Computed values

SnPbSi4C2Ge4 in Cm was studied in GGA-PBEsol (remark: doubtful: the cell and its end members may not have kept one structure), where its E_mix (ref. SnSi2CGe2 and PbSi2CGe2, both Cm) equals 18.80 meV atom⁻¹.